{"formula": "uncovered (111) face of nickel", "case": "surface Ni atom (bonded to 9 Ni, and to Cl of the adsorbate; level with the adsorbate-free surface's top heavy atom; one of 3 alike) beside reacted MoO2Cl2 (split into ClMoO2 (on Ni) and Cl (on Ni)), adsorbate coverage of 1.20 per nm²", "xc": "PBEsol ΔSCF on r2SCAN+rVV10 geometries", "remark": "its lab check passed, but had no case like this; its calibration, in a metal, may not carry over; other products may be lower; about the mean of a spin-split line", "core-level Ni 2p3/2 binding energy (from the Fermi level, calibrated to one measured line) [eV]": 851.87}